Relaxed structures from a DFT study of one H2O molecule in amorphous GeSe

They can include metastable forms, forms that only their symmetry keeps from distorting, and reference structures, such as a clean host or a free molecule. Many lattices were held, and may come from another functional. Learned potentials proposed many of the starting structures, and made any amorphous part.

A cell of the film with one added H2O (52 Ge, 2 H, 1 O and 52 Se atoms), relaxed in r2SCAN+rVV10:
107
Lattice="14.0335 0.3894 -0.0384 0.3853 14.0946 -0.0545 -0.0326 -0.0548 14.224" pbc="T T T"
Ge 6.055 0.733 -0.002
Ge 6.961 4.528 -0.032
Ge 8.608 1.043 0.107
Se 0.408 7.625 0.1
Se 12.131 5.171 0.222
Ge 0.386 5.3 0.396
Ge 4.161 7.995 0.986
Se 8.817 5.845 1.115
Se 8.344 11.885 1.124
Ge 4.297 11.898 1.205
Ge 2.975 2.194 1.25
Se 6.574 8.29 1.454
Ge 10.468 11.039 1.872
Ge 6.423 10.668 2.047
Se 4.873 0.789 2.205
Se 12.995 1.726 2.173
Se 0.306 10.419 2.294
Se 8.197 2.006 2.452
Ge 9.392 4.079 2.542
Se 1.26 4.645 2.503
Se 4.929 4.638 2.462
Ge 0.586 8.095 2.477
Se 10.458 8.91 2.954
Ge 1.303 1.309 3.096
Ge 2.947 7.772 3.068
Ge 11.742 3.476 3.216
Se 11.338 12.759 3.232
Se 2.065 13.091 3.416
Ge 5.913 2.672 3.665
Ge 7.73 7.896 3.768
Se 3.572 9.955 3.781
Ge 13.335 5.275 3.873
Ge 12.998 11.283 4.213
Ge 3.874 5.85 4.301
Ge 13.349 7.699 4.444
Se 7.232 10.42 4.373
Se 8.481 4.872 4.615
Se 11.271 2.155 5.124
Ge 11.559 9.364 5.165
Ge 0.745 12.398 5.309
Se 5.697 7.106 5.391
Ge 1.204 1.733 5.519
Ge 5.145 9.529 5.537
Se 7.095 14.152 5.478
Se 0.222 3.983 5.97
Ge 9.391 3.225 6.059
Se 1.088 7.467 6.117
Se 3.371 1.711 6.423
Ge 2.349 5.372 6.414
Se 2.242 11.078 6.607
Ge 9.661 11.382 6.566
Se 13.882 0.573 6.747
Ge 8.077 1.295 6.961
Ge 5.799 12.659 7.002
Se 10.425 13.91 6.986
Se 8.82 7.983 7.077
Se 6.508 4.836 7.819
Se 10.374 4.434 7.875
Ge 4.473 9.024 8.029
Ge 8.573 5.911 8.236
H 12.683 6.428 8.292
Se 13.291 10.76 8.255
Se 7.752 11.531 8.254
Ge 7.065 9.175 8.375
Ge 2.549 12.396 8.593
Ge 11.007 11.129 8.724
Ge 2.843 0.934 8.77
Ge 3.664 5.953 8.851
O 12.387 6.851 9.113
H 12.722 7.763 9.064
Se 5.608 14.081 9.124
Ge 7.114 1.502 9.268
Se 0.483 3.457 9.297
Ge 10.763 13.52 9.352
Se 4.204 10.854 9.605
Se 3.864 3.677 9.88
Ge 0.444 11.823 9.876
Ge 6.236 3.753 10.001
Se 1.624 6.875 10.208
Ge 12.974 14.125 10.197
Se 5.422 7.214 10.546
Ge 8.31 8.818 10.529
Se 8.876 6.363 10.615
Se 10.582 9.691 10.614
Se 8.671 0.453 10.736
Ge 13.531 2.249 10.67
Ge 0.258 5.103 11.047
Se 11.443 3.371 11.319
Ge 6.748 5.54 11.746
Ge 11.881 5.8 11.927
Ge 3.395 8.017 11.883
Se 0.684 10.776 11.991
Ge 3.427 0.118 12.1
Se 12.103 13.978 12.439
Ge 9.448 11.293 12.567
Se 7.767 9.412 12.7
Se 4.788 2.133 12.774
Se 1.626 3.996 12.944
Se 8.516 3.02 13.002
Ge 0.208 1.94 13.085
Se 5.51 12.692 13.253
Se 3.959 6.256 13.587
Ge 11.812 2.526 13.83
Ge 13.454 12.316 13.756
Se 1.698 0.256 14.032
Se 11.46 10.473 13.988
Se 3.517 9.922 14.083

A cell of the film with one added H2O (52 Ge, 2 H, 1 O and 52 Se atoms), relaxed in r2SCAN+rVV10:
107
Lattice="14.0335 0.3894 -0.0384 0.3853 14.0946 -0.0545 -0.0326 -0.0548 14.224" pbc="T T T"
Ge 6.96 4.531 0.019
Ge 8.633 1.072 0.079
Se 0.417 7.632 0.054
Se 12.148 5.159 0.235
Ge 0.406 5.313 0.409
Ge 4.243 7.986 0.958
Se 8.391 11.911 1.089
Ge 2.997 2.22 1.236
Se 8.826 5.832 1.186
Ge 4.334 11.877 1.169
Se 6.66 8.302 1.424
Ge 10.509 11.05 1.833
Ge 6.478 10.686 2.017
Se 4.884 0.78 2.167
Se 0.411 10.478 2.248
Se 12.995 1.774 2.263
Ge 0.666 8.147 2.416
Se 8.231 1.977 2.456
Se 4.978 4.61 2.455
Se 1.284 4.674 2.503
Ge 9.403 4.061 2.606
Ge 3.016 7.797 3.029
Se 10.525 8.941 2.952
Ge 1.333 1.377 3.099
Se 11.393 12.804 3.134
Ge 11.773 3.545 3.315
Se 2.127 13.162 3.409
Ge 5.926 2.624 3.659
Ge 7.785 7.904 3.737
Se 3.636 9.983 3.74
Ge 13.354 5.372 3.918
Ge 13.053 11.35 4.142
Ge 3.917 5.863 4.27
Se 7.289 10.425 4.34
Ge 13.461 7.798 4.405
Se 8.357 4.798 4.668
Ge 11.667 9.431 5.144
Se 11.29 2.231 5.233
H 10.423 5.981 5.234
Ge 0.777 12.46 5.269
Se 5.744 7.125 5.355
Ge 1.246 1.8 5.521
Ge 5.191 9.552 5.51
Se 7.072 14.081 5.468
O 11.339 6.063 5.567
Se 0.283 4.051 5.991
Ge 9.309 3.163 6.106
Se 1.22 7.545 6.056
Se 3.404 1.726 6.44
Ge 2.409 5.428 6.388
H 11.309 5.636 6.446
Se 2.234 11.098 6.566
Ge 9.667 11.376 6.554
Se 13.912 0.624 6.722
Ge 8.019 1.225 6.971
Ge 5.772 12.614 7.018
Se 10.41 13.902 7.006
Se 8.821 7.938 7.128
Se 6.358 4.869 7.859
Ge 4.458 9.004 7.987
Se 10.138 4.274 8.089
Se 13.28 10.821 8.207
Se 7.747 11.51 8.247
Ge 8.429 5.899 8.302
Ge 7.045 9.163 8.38
Ge 2.537 12.387 8.571
Ge 11 11.115 8.719
Ge 2.824 0.919 8.761
Ge 3.584 5.979 8.884
Se 5.579 14.062 9.131
Ge 7.065 1.508 9.281
Se 0.385 3.453 9.302
Ge 10.727 13.5 9.379
Se 4.155 10.805 9.588
Se 3.766 3.686 9.887
Ge 0.43 11.832 9.857
Ge 6.139 3.759 10.048
Se 1.493 6.851 10.209
Ge 12.946 14.109 10.208
Ge 8.283 8.835 10.537
Se 5.334 7.257 10.585
Se 10.592 9.624 10.577
Se 8.627 0.45 10.747
Ge 13.508 2.218 10.69
Se 8.769 6.369 10.664
Ge 0.22 5.048 11.094
Se 11.418 3.3 11.39
Ge 6.627 5.574 11.811
Ge 3.271 7.975 11.92
Ge 11.832 5.724 11.978
Se 0.706 10.772 11.962
Ge 3.429 0.12 12.09
Ge 9.54 11.289 12.504
Se 12.101 13.968 12.461
Se 4.8 2.139 12.745
Se 7.767 9.507 12.686
Se 1.611 3.974 12.945
Se 8.493 3.063 12.997
Ge 0.209 1.901 13.099
Se 5.532 12.699 13.215
Se 3.931 6.205 13.61
Ge 13.474 12.288 13.742
Ge 11.835 2.476 13.894
Se 1.722 0.252 14.048
Se 3.608 9.893 14.021
Se 11.507 10.437 13.962
Ge 6.045 0.682 14.189

A cell of the film with one added H2O (52 Ge, 2 H, 1 O and 52 Se atoms), relaxed in r2SCAN+rVV10:
107
Lattice="14.0335 0.3894 -0.0384 0.3853 14.0946 -0.0545 -0.0326 -0.0548 14.224" pbc="T T T"
Ge 6.084 0.742 -0.018
Ge 6.956 4.551 0.006
Ge 8.639 1.094 0.101
Se 0.394 7.62 0.092
Se 12.146 5.128 0.234
Ge 0.397 5.301 0.409
Ge 4.17 7.989 0.976
Se 8.389 11.886 1.077
Ge 2.995 2.203 1.24
Se 8.824 5.859 1.155
Ge 4.323 11.884 1.164
Se 6.598 8.289 1.413
Ge 10.508 11.035 1.837
Ge 6.457 10.673 2.007
Se 4.89 0.792 2.188
Se 13.011 1.755 2.254
Se 0.358 10.434 2.283
Se 4.967 4.628 2.439
Se 8.219 2.021 2.468
Se 1.271 4.665 2.52
Ge 0.588 8.101 2.476
Ge 9.404 4.099 2.59
Se 10.514 8.921 2.941
Ge 1.342 1.35 3.103
Ge 2.954 7.787 3.067
Se 11.371 12.783 3.163
Ge 11.762 3.523 3.279
Se 2.095 13.127 3.388
Ge 5.919 2.664 3.661
Ge 7.761 7.898 3.709
Se 3.632 9.976 3.725
Ge 13.369 5.317 3.93
Ge 13.027 11.325 4.181
Ge 3.917 5.86 4.273
Se 7.272 10.428 4.328
Ge 13.396 7.741 4.497
Se 8.507 4.911 4.665
Se 11.303 2.216 5.205
Ge 11.591 9.412 5.158
Ge 0.769 12.444 5.276
Se 5.74 7.119 5.353
Ge 1.262 1.785 5.52
Ge 5.182 9.544 5.501
Se 7.108 14.123 5.465
Se 0.286 4.017 6.007
Se 1.286 7.565 5.981
Ge 9.371 3.229 6.088
Se 3.423 1.681 6.426
Ge 2.403 5.422 6.392
Ge 9.658 11.415 6.539
Se 2.249 11.096 6.564
Se 13.918 0.616 6.721
Ge 8.048 1.293 6.964
Ge 5.785 12.659 6.992
Se 10.42 13.937 7.012
Se 8.824 7.947 7.104
O 12.542 6.832 7.353
H 11.788 6.328 7.702
Se 6.373 4.867 7.846
H 12.67 7.595 7.937
Ge 4.471 9.005 7.986
Se 10.193 4.336 8.064
Se 13.272 10.808 8.184
Se 7.745 11.527 8.231
Ge 8.441 5.906 8.278
Ge 7.057 9.175 8.362
Ge 2.549 12.379 8.571
Ge 10.991 11.128 8.703
Ge 2.83 0.914 8.755
Ge 3.575 5.977 8.868
Se 5.595 14.077 9.122
Ge 7.082 1.526 9.279
Se 0.385 3.437 9.299
Ge 10.734 13.512 9.377
Se 4.169 10.808 9.59
Ge 0.435 11.81 9.844
Se 3.771 3.689 9.881
Ge 6.145 3.773 10.04
Se 1.483 6.84 10.194
Ge 12.958 14.092 10.212
Ge 8.291 8.838 10.521
Se 8.776 6.378 10.643
Se 5.33 7.271 10.585
Se 10.596 9.633 10.557
Se 8.634 0.452 10.749
Ge 13.526 2.2 10.69
Ge 0.222 5.034 11.086
Se 11.426 3.27 11.386
Ge 6.632 5.59 11.798
Ge 3.27 7.991 11.913
Se 0.696 10.733 11.94
Ge 11.833 5.694 11.978
Ge 3.448 0.113 12.092
Ge 9.514 11.285 12.53
Se 12.118 13.94 12.466
Se 7.771 9.475 12.682
Se 4.805 2.135 12.753
Se 8.495 3.069 12.999
Se 1.62 3.968 12.954
Ge 0.226 1.891 13.099
Se 5.547 12.698 13.229
Se 3.916 6.222 13.6
Ge 13.486 12.249 13.733
Ge 11.848 2.448 13.888
Se 1.739 0.239 14.048
Se 3.565 9.904 14.026
Se 11.498 10.426 13.962

A cell of the film with one added H2O (52 Ge, 2 H, 1 O and 52 Se atoms), relaxed in r2SCAN+rVV10:
107
Lattice="14.0335 0.3894 -0.0384 0.3853 14.0946 -0.0545 -0.0326 -0.0548 14.224" pbc="T T T"
Se 3.284 9.915 0.003
Se 0.584 7.524 0.224
Se 12.221 5.106 0.481
Ge 0.477 5.218 0.548
Ge 4.157 7.903 0.94
Se 8.451 11.79 0.911
Ge 3.138 2.123 1.042
Se 9.041 5.734 1.086
Ge 4.287 11.798 1.231
Se 6.556 8.219 1.382
Se 5.447 4.495 1.656
Ge 10.549 10.97 1.788
Ge 6.519 10.621 1.891
Se 4.96 0.672 2.071
Se 8.375 1.84 2.35
Se 0.381 10.358 2.335
Se 13.085 1.687 2.353
Ge 9.507 3.963 2.574
Se 1.369 4.565 2.644
Ge 0.722 8.049 2.61
Se 10.556 8.857 2.87
Ge 1.475 1.348 3.059
Se 11.369 12.731 3.116
Ge 3.092 7.613 3.164
Ge 6.101 2.705 3.293
Ge 11.846 3.438 3.413
Se 2.14 13.106 3.414
Se 3.649 9.873 3.711
Ge 7.718 7.908 3.802
Ge 13.458 5.266 4.061
Se 7.391 10.465 4.167
Ge 13.012 11.289 4.189
Ge 4.177 5.674 4.372
Se 8.317 4.72 4.52
Ge 13.341 7.728 4.504
Ge 11.51 9.391 5.125
Se 11.207 2.069 5.221
Ge 0.753 12.444 5.258
Ge 1.357 1.777 5.496
Se 5.747 7.253 5.463
Ge 5.27 9.757 5.489
Se 6.747 0.179 5.636
Ge 9.336 3.224 6.084
Se 0.447 4.034 6.142
Se 3.491 1.672 6.448
Ge 2.375 5.776 6.358
Se 0.833 7.615 6.396
Se 2.211 11.064 6.553
Ge 9.562 11.545 6.627
Se 13.947 0.648 6.684
Se 8.741 8.116 7.037
Ge 5.742 12.8 7.046
Ge 8.015 1.412 7.171
Se 10.371 14.012 7.203
Se 10.441 4.657 7.607
Se 6.507 4.78 7.809
Ge 8.542 5.96 8.114
Ge 4.514 9.133 8.079
Se 13.226 11.097 8.068
Se 7.688 11.63 8.351
Ge 7.098 9.27 8.495
Ge 2.498 12.477 8.47
Ge 2.745 0.963 8.719
Ge 10.967 11.19 8.727
Ge 2.913 5.75 8.941
Se 5.141 0.12 9.241
Se 0.121 3.524 9.418
Ge 6.973 1.718 9.469
Se 4.077 10.991 9.632
Ge 10.626 13.519 9.556
Se 4.727 7.165 9.739
Ge 0.401 11.964 9.803
Se 3.673 3.693 9.927
Ge 6.096 4.105 10.195
Se 1.171 6.886 10.256
Se 9.013 6.257 10.417
Ge 12.851 14.137 10.352
Ge 8.596 8.618 10.485
Se 10.837 9.554 10.47
Ge 13.301 2.275 10.817
Se 8.44 0.375 10.877
Ge 14.024 5.468 11.191
Se 11.236 3.312 11.606
Ge 3.45 8.544 11.632
O 5.452 9.405 11.784
Se 0.629 10.694 11.801
H 5.359 10.366 11.951
Ge 3.717 14.04 11.979
Ge 6.414 6.175 12.089
Ge 11.651 5.716 12.263
H 6.216 9.114 12.35
Ge 9.674 11.075 12.502
Se 4.699 1.957 12.717
Se 12.173 13.932 12.65
Se 8.39 8.892 12.824
Se 8.129 3.002 12.926
Se 1.581 3.964 12.988
Se 4.06 6.48 13.135
Ge 0.173 1.896 13.158
Se 5.408 12.522 13.178
Ge 13.638 12.198 13.732
Se 1.663 0.191 14.037
Se 11.649 10.384 13.953
Ge 6.061 0.503 14.088
Ge 11.876 2.453 14.12
Ge 7.081 4.745 14.14
Ge 8.624 0.957 14.159

A cell of the film with one added H2O (52 Ge, 2 H, 1 O and 52 Se atoms), relaxed in r2SCAN+rVV10:
107
Lattice="14.0335 0.3894 -0.0384 0.3853 14.0946 -0.0545 -0.0326 -0.0548 14.224" pbc="T T T"
Ge 6.935 4.525 0.024
Ge 6.11 0.765 0.054
Se 0.331 7.604 0.128
Ge 8.667 1.105 0.154
Se 12.129 5.046 0.201
Ge 0.359 5.277 0.424
Ge 4.217 8.02 0.994
Ge 4.321 11.907 1.222
Se 8.38 11.971 1.168
Ge 3.031 2.206 1.332
Se 8.683 5.86 1.345
Se 6.639 8.358 1.427
Ge 10.492 11.109 1.913
Ge 6.47 10.731 2.072
Se 4.927 0.782 2.263
Se 13.042 1.74 2.283
Se 0.361 10.427 2.322
Se 8.241 1.991 2.528
Se 4.922 4.595 2.494
Se 1.258 4.657 2.527
Ge 0.623 8.097 2.493
Ge 9.418 4.063 2.673
Se 10.498 8.96 2.952
Ge 2.994 7.785 3.068
Ge 1.355 1.336 3.175
Ge 11.785 3.494 3.308
Se 11.4 12.803 3.272
Se 2.108 13.112 3.454
Ge 5.948 2.661 3.732
Ge 7.773 7.907 3.731
Se 3.607 9.966 3.791
Ge 13.367 5.305 3.94
Ge 13.05 11.303 4.238
Ge 3.899 5.86 4.317
Se 7.255 10.449 4.391
Ge 13.4 7.735 4.479
Se 8.491 4.858 4.733
Se 11.33 2.206 5.243
Ge 11.594 9.392 5.18
Ge 0.797 12.408 5.346
Se 5.747 7.101 5.374
Ge 5.182 9.522 5.542
Ge 1.255 1.755 5.595
Se 7.153 14.204 5.553
Se 0.272 4.013 6.029
Se 1.171 7.519 6.106
Ge 9.45 3.263 6.194
Ge 2.388 5.411 6.436
Se 3.416 1.719 6.504
Se 2.302 11.085 6.627
Ge 9.693 11.428 6.586
Se 13.926 0.573 6.792
Ge 8.127 1.329 7.062
Se 8.852 7.989 7.123
Ge 5.829 12.708 7.05
Se 10.47 13.94 7.061
Se 6.51 4.867 7.896
Se 10.387 4.494 8.023
Ge 4.517 9.013 8.039
Se 13.31 10.76 8.23
Ge 8.56 5.954 8.334
Se 7.786 11.554 8.271
Ge 7.097 9.204 8.379
Ge 2.595 12.375 8.634
Ge 11.038 11.126 8.747
Ge 2.886 0.923 8.848
Ge 3.649 5.961 8.906
Se 5.658 14.092 9.198
Se 0.504 3.381 9.326
Ge 7.153 1.53 9.364
Ge 10.806 13.51 9.417
Se 4.251 10.834 9.632
Se 3.871 3.682 9.935
Ge 0.484 11.753 9.876
Ge 6.241 3.79 10.085
Se 1.564 6.81 10.218
Ge 13.043 14.055 10.233
Se 5.386 7.273 10.622
Ge 8.284 8.891 10.558
Se 10.593 9.688 10.643
Ge 13.631 2.147 10.718
Se 8.841 6.434 10.708
Se 8.697 0.423 10.813
Ge 0.276 5 11.102
Se 11.502 3.173 11.363
Ge 6.71 5.605 11.826
Ge 11.827 5.65 11.935
Ge 3.308 7.995 11.928
Se 0.713 10.66 11.972
Ge 3.478 0.145 12.161
Ge 9.523 11.383 12.489
Se 12.196 13.893 12.481
Se 7.639 9.718 12.61
Se 4.832 2.166 12.837
Se 1.648 3.956 13.017
Ge 0.271 1.867 13.145
Se 8.587 3.116 13.088
O 10.374 7.567 13.28
Se 5.571 12.729 13.295
Se 3.927 6.244 13.642
H 10.883 8.318 13.639
Ge 11.861 2.379 13.848
Ge 13.613 12.276 13.765
Se 11.507 10.583 14.032
Se 1.781 0.226 14.113
H 10.009 7.109 14.059
Se 3.563 9.93 14.073

A cell of the film with one added H2O (52 Ge, 2 H, 1 O and 52 Se atoms), relaxed in r2SCAN+rVV10:
107
Lattice="14.0335 0.3894 -0.0384 0.3853 14.0946 -0.0545 -0.0326 -0.0548 14.224" pbc="T T T"
Ge 8.639 1.107 0.062
Se 0.272 7.666 0.091
Ge 0.328 5.332 0.283
Ge 4.148 8.048 0.92
Se 8.744 5.9 1.105
Ge 4.277 11.939 1.109
Ge 3.004 2.25 1.232
Se 8.3 11.99 1.151
H 11.569 6.433 1.44
Se 6.548 8.345 1.462
Ge 10.45 11.229 1.897
Se 13.018 1.848 2.148
Ge 6.375 10.727 2.054
Se 4.892 0.819 2.163
Se 0.323 10.476 2.261
Se 8.218 2.067 2.404
Se 4.892 4.64 2.42
Se 1.134 4.714 2.418
O 11.672 6.625 2.395
Ge 9.409 4.149 2.522
H 11.278 7.522 2.54
Ge 0.572 8.141 2.471
Ge 2.935 7.811 2.992
Ge 1.32 1.406 3.07
Ge 11.752 3.562 3.236
Se 10.246 9.269 3.232
Se 11.425 12.955 3.165
Se 2.099 13.184 3.361
Ge 5.933 2.695 3.633
Se 3.534 9.992 3.719
Ge 7.603 7.948 3.821
Ge 13.248 5.446 3.851
Ge 3.828 5.873 4.228
Ge 13.039 11.441 4.173
Se 7.112 10.482 4.411
Ge 13.432 7.829 4.529
Se 8.464 4.91 4.598
Se 11.289 2.225 5.125
Ge 11.682 9.568 5.272
Ge 0.803 12.51 5.266
Se 5.619 7.136 5.38
Ge 1.244 1.847 5.486
Ge 5.033 9.571 5.536
Se 7.134 14.226 5.47
Se 0.256 4.056 5.926
Ge 9.415 3.3 6.062
Se 1.223 7.563 6.116
Se 3.425 1.783 6.366
Ge 2.361 5.396 6.354
Se 2.261 11.155 6.562
Ge 9.654 11.413 6.568
Se 13.923 0.673 6.699
Ge 8.128 1.344 6.965
Ge 5.806 12.74 6.973
Se 10.456 13.931 6.967
Se 8.773 8.044 7.056
Se 6.511 4.855 7.808
Se 10.391 4.563 7.857
Ge 4.447 9.047 8.05
Ge 8.545 5.977 8.227
Se 13.267 10.737 8.17
Se 7.733 11.588 8.238
Ge 7.033 9.244 8.36
Ge 2.558 12.434 8.59
Ge 2.895 1.045 8.722
Ge 11.005 11.13 8.717
Ge 3.665 5.942 8.781
Se 5.634 14.137 9.106
Se 0.532 3.319 9.187
Ge 7.159 1.525 9.27
Ge 10.798 13.523 9.329
Se 4.217 10.894 9.604
Se 3.879 3.667 9.843
Ge 0.46 11.714 9.821
Ge 6.253 3.773 9.999
Se 1.566 6.793 10.093
Ge 13.038 14.029 10.147
Se 5.365 7.252 10.538
Ge 8.27 8.894 10.523
Ge 13.656 2.111 10.61
Se 8.806 6.435 10.612
Se 10.557 9.724 10.63
Se 8.677 0.399 10.726
Ge 0.346 4.947 10.949
Se 11.493 3.127 11.143
Ge 11.914 5.589 11.579
Ge 6.693 5.59 11.744
Ge 3.296 7.998 11.83
Se 0.62 10.618 11.924
Ge 3.462 0.138 12.065
Se 12.118 13.864 12.376
Ge 9.427 11.326 12.599
Se 4.812 2.158 12.73
Se 7.711 9.478 12.692
Se 1.663 3.971 12.913
Ge 0.271 1.886 13.04
Se 8.579 3.087 12.953
Se 5.561 12.72 13.206
Se 3.9 6.268 13.567
Ge 11.817 2.324 13.658
Ge 13.481 12.216 13.709
Se 1.768 0.25 14.025
Se 12.099 4.989 14.027
Se 3.522 9.952 13.976
Se 11.41 10.468 14.058
Ge 6.053 0.715 14.185
Ge 6.937 4.469 14.16

A cell of the film with one added H2O (52 Ge, 2 H, 1 O and 52 Se atoms), relaxed in r2SCAN+rVV10:
107
Lattice="14.1155 0.3093 -0.1191 0.3107 13.9028 0.3472 -0.1155 0.3459 13.9422" pbc="T T T"
Se 10.936 13.719 0.423
Ge 12.911 8.244 0.545
Ge 9.54 7.146 0.693
Ge 10.979 2.096 0.761
Se 0.485 10.791 0.829
Se 4.191 5.14 0.868
Se 11.664 6.177 1.006
Se 6.754 0.738 1.076
Ge 5.458 11.567 1.476
Ge 13.269 2.14 1.647
Se 0.826 7.145 1.729
Ge 7.265 3.6 1.867
Se 7.632 6.123 1.882
Se 9.416 9.208 1.909
Ge 3.931 9.688 2.144
Se 0.203 3.882 2.203
Ge 1.844 13.346 2.221
Se 2.89 1.576 2.399
Ge 11.706 9.47 2.369
Ge 9.746 12.647 2.425
Ge 1.497 9.351 2.457
Ge 9.483 2.685 2.567
Ge 6.85 12.876 3.179
Se 4.831 7.773 3.272
Se 11.859 11.64 3.287
Se 13.575 0.702 3.544
Ge 5.508 3.07 3.58
Ge 4.734 0.62 3.733
Se 9.693 0.657 3.783
Se 10.612 4.327 3.84
Se 3.243 11.911 3.913
Se 12.473 8.131 4.348
Se 3.79 4.562 4.351
Ge 2.335 2.645 4.584
Ge 0.49 9.069 4.739
Se 7.442 10.035 4.669
Ge 13.943 2.618 5.101
Se 7.229 3.59 5.163
Ge 5.578 8.643 5.343
Ge 11.333 2.885 5.68
Se 9.106 7.097 5.815
Se 1.982 7.566 5.786
Ge 7.704 1.055 5.902
Ge 10.747 9.359 5.893
Se 14.153 11.315 5.881
Se 3.824 1.194 6.016
Ge 2.315 11.724 6.076
Ge 6.735 6.878 6.696
Ge 4.014 10.053 6.759
Ge 7.648 10.844 6.883
Se 0.055 0.504 7.042
Ge 5.932 4.489 7.068
Se 12.117 4.929 7.054
Se 9.384 12.503 7.141
Se 5.552 11.858 7.315
Se 9.505 2.208 7.357
Se 2.277 4.753 7.641
Ge 10.017 5.967 7.751
Ge 0.729 6.721 7.82
Ge 2.718 13.554 7.801
Se 12.07 9.05 7.968
Ge 8.313 4.198 8.052
Se 6.421 0.692 8.273
Ge 8.285 9.315 8.747
Se 6.433 7.792 8.932
Ge 3.189 9.806 9.116
Ge 13.828 1.838 9.153
Ge 10.352 7.95 9.201
Ge 8.437 13.051 9.314
Ge 12.187 3.825 9.444
Se 1.097 10.993 9.54
Ge 5.51 2.633 9.764
Ge 1.886 4.132 9.869
Se 2.342 7.697 9.882
Ge 11.926 12.364 9.983
Se 1.953 1.808 10.146
Se 7.671 4.043 10.389
Se 13.87 5.298 10.459
Se 8.204 10.969 10.493
Se 10.08 14.135 10.63
Se 4.498 11.105 10.68
Se 13.574 13.962 10.998
Ge 2.327 12.487 11.225
Se 3.774 4.766 11.251
Se 5.548 0.79 11.418
Ge 10.968 6.972 11.437
Ge 0.79 8.892 11.415
Ge 12.47 8.988 11.947
Ge 8.627 2.722 12.217
Se 11.895 11.269 12.219
Ge 5.637 9.456 12.289
H 2.136 6.684 12.376
Se 8.848 7.835 12.374
O 1.259 7.055 12.605
Se 10.718 3.761 12.73
Ge 1.878 10.605 12.904
Ge 8.608 14.057 12.887
Ge 3.182 3.743 13.427
Se 6.755 3.905 13.431
Ge 4.649 1.499 13.54
Ge 0.596 3.912 13.648
Ge 6.071 6.406 13.62
H 1.276 7.213 13.59
Se 0.191 1.438 13.749
Se 3.59 9.067 13.757
Se 6.826 11.004 13.832
Se 3.686 13.264 14.218

A cell of the film with one added H2O (52 Ge, 2 H, 1 O and 52 Se atoms), relaxed in r2SCAN+rVV10:
107
Lattice="14.1155 0.3093 -0.1191 0.3107 13.9028 0.3472 -0.1155 0.3459 13.9422" pbc="T T T"
Se 3.9 12.756 0.349
Se 10.903 13.645 0.333
Ge 12.94 8.28 0.446
Ge 9.543 7.166 0.606
Ge 10.889 2.007 0.709
Se 4.203 5.205 0.847
Se 11.671 6.211 0.902
Se 0.409 10.802 0.948
Se 6.97 0.59 1.023
Ge 13.205 2.188 1.514
Se 0.866 7.163 1.539
Ge 5.566 11.315 1.49
Se 9.427 9.225 1.837
Ge 7.228 3.66 1.869
Se 7.649 6.162 1.856
Se 14.165 4.29 1.951
Ge 3.911 9.507 2.069
Ge 11.726 9.443 2.289
Ge 1.726 13.335 2.337
Se 2.874 1.51 2.386
Ge 9.773 12.626 2.395
Ge 9.404 2.601 2.509
Ge 1.474 9.284 2.497
Ge 7.012 12.732 3.117
Se 11.842 11.599 3.28
Se 4.575 7.594 3.382
Se 13.563 0.767 3.451
Ge 5.448 2.926 3.522
Ge 4.658 0.344 3.709
Se 9.702 0.592 3.741
Se 10.579 4.254 3.725
Se 3.249 11.991 3.998
Se 3.722 4.456 4.327
Se 12.464 8.101 4.251
Ge 2.372 2.511 4.587
Se 7.243 9.89 4.614
Ge 0.441 9.073 4.812
Ge 13.994 2.701 5.01
Se 7.132 3.44 5.163
Ge 5.405 8.529 5.401
Ge 11.313 2.817 5.564
Se 8.959 7 5.741
Ge 10.57 9.256 5.657
Se 14.1 11.458 5.739
Ge 7.582 0.891 5.93
Se 3.859 1.093 6.015
Se 1.716 7.602 6.189
Ge 2.287 11.732 6.155
Ge 6.621 6.765 6.704
Se 11.993 4.968 6.786
Ge 7.587 10.723 6.815
Ge 3.935 10.005 6.874
Se 0.128 0.684 7.027
Ge 5.831 4.358 7.048
Se 9.37 12.342 7.001
Se 9.469 2.135 7.206
Se 5.532 11.777 7.356
Ge 9.915 5.877 7.658
Se 11.904 9.047 7.736
Ge 2.703 13.592 7.857
Ge 8.239 4.088 7.978
Se 1.311 4.911 8.161
Se 6.483 0.601 8.279
Ge 0.536 7.376 8.427
Ge 8.23 9.208 8.687
Se 6.406 7.672 8.952
Ge 13.989 2.154 9.109
Ge 13.003 4.583 9.122
Ge 10.31 7.873 9.085
Ge 8.467 12.921 9.195
Ge 3.114 9.834 9.27
Se 0.842 10.679 9.333
H 10.801 2.459 9.416
Ge 5.444 2.841 9.727
O 11.027 3.361 9.721
Ge 12.11 12.564 9.858
Se 2.134 1.968 10.185
Se 7.671 4.084 10.35
Ge 2.108 4.331 10.338
Se 2.469 7.796 10.417
Se 8.195 10.87 10.419
Se 10.065 14.042 10.528
Se 4.355 5.047 10.629
H 11.103 3.291 10.699
Se 4.477 11.248 10.753
Se 13.562 14.309 10.909
Ge 0.668 9.279 11.321
Se 5.546 0.909 11.419
Ge 11.021 7.009 11.353
Ge 12.456 9.086 11.885
Ge 2.764 12.729 11.929
Se 0.533 5.136 11.975
Se 12.122 11.441 12.112
Ge 8.491 2.683 12.184
Ge 5.464 9.344 12.206
Se 8.843 7.79 12.281
Se 10.502 3.844 12.82
Ge 8.478 14.015 12.833
Ge 1.78 10.677 13.015
Ge 3.664 3.819 13.192
Se 6.697 3.907 13.43
Ge 6.073 6.451 13.613
Ge 4.752 1.429 13.656
Se 0.222 1.504 13.673
Se 3.437 8.962 13.708
Se 6.828 10.681 13.8
Ge 1.259 3.736 13.958
